| compound | symmetry | functional | remark | formation energy [eV/atom] | measured |
|---|---|---|---|---|---|
| monoclinic ordered ScIn$_{2}$Te$_{2.5}$S$_{1.5}$ | No. 6 | PET-OMAD-S (machine-learned potential) | doubtful: it includes the strain energy of another functional's geometry | -0.69 | - |
| Ni2CuTe2S4 | Cm | r2SCAN+rVV10 | doubtful: it includes the strain energy of another functional's geometry | -0.23 | - |
| hexagonal La$_{6}$GaSn$_{2}$ | No. 189 | OFR2 | doubtful: it includes the strain energy of another functional's geometry | -0.62 | - |
| Nb2MoGe2 | P4/mbm | r²SCAN | - | -0.34 | - |
| TaMoSi2C4 | P3m1 | GGA-PBEsol | - | 0.11 | - |
| monoclinic CdSr$_{3}$CaO$_{5}$ | No. 8 | r²SCAN | - | -2.69 | - |
| Sc2MnC2 | C2/m | MACE-MPA-0 (machine-learned potential) | - | -0.46 | - |
| monoclinic LaAlSiO$_{5}$ | No. 15 | r²SCAN | - | -3.46 | - |
| monoclinic Y$_{4}$ScSiTe$_{5}$ | No. 12 | BEEF-vdW | doubtful: it includes the strain energy of another functional's geometry | -1.25 | - |
| orthorhombic CoAg$_{3}$Ti$_{2}$Al$_{2}$ | No. 21 | HSE06 | doubtful: it includes the strain energy of another functional's geometry | 0.09 | - |
| rhombohedral Ni$_{6}$CoCu$_{2}$In$_{6}$ | No. 148 | LDA | doubtful: it includes the strain energy of another functional's geometry | 0.02 | - |
| rhombohedral NbPtCuNi$_{3}$ | No. 160 | GGA-PBEsol | - | -0.34 | - |
| monoclinic HfTi$_{2}$CrC$_{4}$ | No. 12 | HSE06 | doubtful: it includes the strain energy of another functional's geometry | -0.61 | - |
| hexagonal CrIr$_{3}$ | No. 194 | GGA-PBEsol | - | -0.23 | - |
| trigonal Co$_{3}$Si$_{2}$Ge | No. 164 | HSE06 | doubtful: it includes the strain energy of another functional's geometry | -0.18 | - |
| Ca5Pd4Ag | P4/mmm | r²SCAN | - | -0.60 | - |
| hexagonal YCuAl | No. 189 | r²SCAN | - | -0.50 | - |
| triclinic AgAu$_{3}$Hg$_{4}$Se$_{3}$S | No. 1 | SOGGA | doubtful: it includes the strain energy of another functional's geometry | -0.03 | - |
| Cd2Sn2PSb3 | C2 | PBEsol+D3(BJ) | doubtful: it includes the strain energy of another functional's geometry | 0.07 | - |
| wulfenite (PbMoO$_{4}$) | No. 88 | GGA-PBEsol | - | -1.85 | formation enthalpy = -1051.9 kJ/mol (wulfenite, 298.15 K) |
| monoclinic ordered W$_{0.5}$Mo$_{0.5}$STe | No. 10 | optB88-vdW | doubtful: it includes the strain energy of another functional's geometry | -0.45 | - |
| tetragonal SrAu$_{4}$ZnIn | No. 119 | r²SCAN | - | -0.49 | - |
| monoclinic ScBi$_{4}$SbTe$_{9}$ | No. 8 | rVV10 | - | -0.36 | - |
| orthorhombic CrRh$_{5}$ | No. 65 | r²SCAN | - | -0.10 | - |
| CoPt2Cu | R-3m | BEEF-vdW | doubtful: it includes the strain energy of another functional's geometry | -0.06 | - |
| FeCo4Si3 | Cmmm | LDA | doubtful | -0.59 | - |
| rhombohedral InGa$_{2}$Al$_{3}$Sb$_{6}$ | No. 146 | vdW-DF2 | doubtful: it includes the strain energy of another functional's geometry | -0.17 | - |
| Ta7NbAu4 | I4mm | HSE06 | - | -0.15 | - |
| tetragonal Mg$_{4}$RhNi | No. 123 | GGA-PBEsol | - | -0.22 | - |
| orthorhombic VCr$_{2}$ | No. 63 | r2SCAN-L | doubtful: it includes the strain energy of another functional's geometry | -0.04 | - |
| CoNi3Cu6 | C2 | GGA-PBEsol | - | 0.04 | - |
| trigonal ordered VSe$_{1.75}$S$_{0.25}$ | No. 156 | r2SCAN+D3(BJ) | doubtful: it includes the strain energy of another functional's geometry | -0.86 | - |